Crystal  Space group  Case  Functional  Remark  Result
SrPtGa  P-6m2  -  r²SCAN  -  density of states within about 0.2 eV of the Fermi energy 0.557 states/eV per atom; Fermi-surface average of vF 6.090 10⁵ m/s
(001) TaRh2 surface  Cmcm  9.7 Å thick film  HISS  doubtful: it includes the strain energy of another functional's geometry  γ_surf 2.78 J/m^2
TiW4  I4/m  (110) surface, 14.9 Å film  MS-PBEl  doubtful: it includes the strain energy of another functional's geometry  γ_surf 3.98 J/m^2
InGa5Sb6  P2  -  B3PW91  -  calculated widest band gap in the vicinity of the Fermi level 0.712 eV; calculated E_gap (HOMO-LUMO) 0.712 eV